First-principles data

Compound & Symmetry & System & Method & Remark & Surface energy γ [J/m^2] \\
\hline
LiVO3 & R3c & (01-15) surface & DFT-r2SCAN & - & 0.8 \\
In3SbTe3 & Cm & (001) surface & r2SCAN+rVV10 & may be polar & 0.5 \\
Na₄Eu(CN₂)₃ & Im-3m & (100) slab & DFT-r2SCAN & - & 0.6 \\
Ta6PtAl & Pm-3 & (221) surface & DFT-r2SCAN & - & 2.6 \\
Rh₃GaBi₂ & P-62m & (10-13) slab & DFT-r2SCAN & - & 0.8 \\
CsPrCuTe₃ & Cmcm & (131) slab & r2SCAN+rVV10 & - & 0.4 \\
Cs₄BiSb₃ & P2₁ & (021) slab & DFT-r2SCAN & - & 0.2 \\
Ga₂O₂NCl₅ & P-1 & (1-10) slab & r2SCAN+rVV10 & - & 0.1 \\
La₃Ga₃Al₂O₁₂ & Ia-3d & (100) slab & DFT-r2SCAN & may be polar & 1.4 \\
AgZnIn₄ & P4/nbm & (101) slab & DFT-r2SCAN & - & 0.5 \\
Ca₂BiMnTe₄ & Imma & (101) slab & DFT-r2SCAN & - & 0.3 \\
Cs₄VSe₄ & P4₂/nmc & (210) slab & DFT-r2SCAN & - & 0.1 \\
HfZrN₂ & P6₃/mmc & (10-12) slab & DFT-r2SCAN & - & 2.2 \\
K₅MnZrNbO₅F₆ & P-42₁m & (100) slab & r2SCAN+U+rVV10 & - & 0.8 \\
TlAsO₃ & P2₁/c & (100) slab & DFT-r2SCAN & - & 0.1 \\
Ca3FeN3 & P63/m & (0001) surface & DFT-r2SCAN & - & 0.9 \\
K2TlP7 & Cc & (31-1) surface & r2SCAN+rVV10 & may be polar & 0.4 \\
W2ReTc & Fm-3m & (221) surface & DFT-PBEsol & - & 3.3 \\
TiSn₉O₂₀ & C2/m & (10-1) slab & DFT-r2SCAN & - & 1.2 \\
La₅NdAl₆O₁₈ & P321 & (10-14) slab & DFT-r2SCAN & - & 1.5 \\
CoNi₈ & I4/mmm & (110) slab & DFT-r2SCAN & - & 2.6 \\
Ni₂AlO₄ & Fd-3m & (310) slab & DFT-r2SCAN & - & 1.5 \\
NdBiBr & P4/nmm & (201) slab & r2SCAN+rVV10 & perhaps lowered by a distortion & 0.4 \\
NaSrAlTiO₅ & C2 & (010) slab & DFT-r2SCAN & - & 1.2 \\
Ba₅PdHf₄O₁₄ & P4/m & (001) slab & r2SCAN+rVV10 & may be polar & 1.5 \\
Li2Ti5Mo3O20 & Pnc2 & (102) surface & DFT-r2SCAN & - & 0.9 \\
GeAs₄Se₈ & F-43m & (311) slab & r2SCAN+rVV10 & - & 0.3 \\
Ti₃BeB₄C & Amm2 & (130) slab & DFT-r2SCAN & - & 3.1 \\
SrLaAlO₄ & P2₁/c & (012) slab & DFT-r2SCAN & - & 1.2 \\
Ca₄YAsS₄ & Immm & (001) slab & r2SCAN+rVV10 & - & 0.7 \\
Na₂Ca₂N & P-3m1 & (01-14) slab & r2SCAN+rVV10 & - & 0.5 \\
Ga2Ge2S7 & Cmc21 & (110) surface & DFT-r2SCAN & - & 0.2 \\